First-principles data

| formula | system | theory | remark | Bader charge on the reacting Ru atom in the transition state [e] | Bader charge on the reacting C atom in the transition state [e] | Bader charge on the reacting H atom in the transition state [e] |
|---|---|---|---|---|---|---|
| Ru(0001) (clean surface) | reaction Ru(EtCp)2 → C14H17Ru* + H* (by C-H scission; Ru(EtCp)2 = bis(ethylcyclopentadienyl)ruthenium) at a full inhibitor layer of C6H6 (bound by C6H6 → C6H6*; 2.5 per nm²), less one molecule per cell,, 1.57 nm² supercell | r2SCAN+rVV10 | the inhibitors move aside, over an unknown barrier | 0.08 | -0.34 | -0.01 |